First-principles data

According to DFT-r2SCAN, orthorhombic CsV4C4 (space group Cmmm) (remark: the magnetic order is undecided) has a net magnetic moment of 0.19 μB/atom.

At the DFT-r2SCAN level, hexagonal CuW6N9 (space group P-62m) shows a net magnetic moment of 0.00 μB/atom.

According to DFT-r2SCAN, cubic Sc7HfAg4Ga4 (space group P-43m) has a net magnetic moment of 0.11 μB/atom.

At the r2SCAN+D4 level, 2H-TaS2 (space group P63/mmc) (remark: the magnetic order is undecided) shows a net magnetic moment of 0.24 μB/atom.